DFT results

Calculations on a (11-20) slab of rhombohedral Ga2Al3PSb4 in R3m, rhombohedral (6.4 Å thick film) with PBEsol yield a surface energy of 0.62 J/m².
Calculations on rhombohedral LaGaSe3 (lanthanum gallium selenide) in R3c, rhombohedral with SevenNet-0 (machine-learned potential) yield a volume of 31.4 Å³ per atom.
Calculations on a (010) slab of orthorhombic In3Ga2P3As2 in Imm2, orthorhombic (8.2 Å thick film) with PBEsol yield an electron affinity of 4.09 eV.
With HSE06@PBE, we obtain for Ba2SrZr3O9 in P-3m1 a calculated band gap of 5.03 eV.
With r2SCAN, we obtain for a two-dimensional crystal of rhombohedral Sn3S2Se4 in R3, rhombohedral (N = 2 layers) (remark: doubtful) an electron affinity of 5.43 eV.
Calculations on orthorhombic Hf2ZrTiO8 (hafnium zirconium titanium oxide) in C222, orthorhombic with MACE-MPA-0+D3(BJ) (machine-learned potential) yield a formation energy of -3.55 eV per atom.
Calculations on orthorhombic tridymite (SiO2) in C2221, orthorhombic with HSE06@PBE yield a calculated widest gap near the Fermi level of 7.412 eV and a calculated gap between filled and empty levels of 7.412 eV. Experimentally, SiO2 (phase not stated) has a band gap of 9.0 eV (300 K).
With PBEsol+D3(BJ), we obtain for V_Si^{0} in orthorhombic SnGeSi2O8 in Cmmm, orthorhombic (simulation box of 24 atoms) a calculated widest gap near the Fermi level of 2.271 eV and a calculated gap between filled and empty levels of 0.000 eV.
Calculations on V_O^{0} (site 1 of 4) in monoclinic LaYH2O4 in Pm, monoclinic (simulation box of 32 atoms) with revPBE yield a calculated widest gap near the Fermi level of 3.041 eV and a calculated gap between filled and empty levels of 0.900 eV.
Calculations on monoclinic Ag3SnP7 (silver tin phosphide) in P21/m, monoclinic with PBEsol yield a shortest distance between two atoms of 2.187 Å.
With r2SCAN, we obtain for a (100) slab of orthorhombic ordered AlP0.6As0.4 in Imm2, orthorhombic (7.9 Å thick film) an electron affinity of 4.26 eV.
Calculations on a (11-20) slab of rhombohedral InGaSbAs in R3m, rhombohedral (4.3 Å thick film) with PBEsol yield a mean distance to the nearest neighbour of 2.514 Å, a distance between the film's outermost nuclei of 2.803 Å and a shortest distance between two atoms of 2.430 Å.
Calculations on the (100) surface of Na4ZrCO6 in C2 (4.7 Å film) with HSE06@PBE yield an electron affinity of 1.48 eV.
Calculations on a two-dimensional crystal of InGa5S6 (indium gallium sulfide) with SCAN (remark: doubtful) yield an ionization potential of 6.61 eV.
Calculations on a (11-20) slab of rhombohedral ZrRuN2 (zirconium ruthenium nitride) in R-3m, rhombohedral (9.9 Å thick film) with PBEsol yield a surface energy of 3.07 J/m².
Calculations on rhombohedral HgZnSeTe in R3m, rhombohedral with PBE (remark: doubtful) yield an elastic constant C44 of 15.19 GPa, a Poisson's ratio (Hill average) of 0.342, a longitudinal speed of sound in a polycrystal of 3.056 km/s, a transverse speed of sound in a polycrystal of 1.498 km/s and an elastic Debye temperature of 161.3 K.